{"compound": "a-InGaZnO₄ (low density, 5.53 g/cc)", "system": "O atom (bonded to 2 Ga and 1 Zn; 2.85 Å from the defect) at an O vacancy holding one H (charge +1; as H on metal; the missing O was bonded to 1 In, 2 Ga and 1 Zn; nearest metals Ga at 1.7 Å, In at 2.5 Å, Ga at 2.6 Å, Zn at 2.7 Å and Ga at 3.4 Å)", "method": "LAK on r²SCAN geometries", "remark": "such values missed their lab check; a learned potential made the glass", "nuclear quadrupole coupling constant C_Q of ¹⁷O [MHz]": 4.89}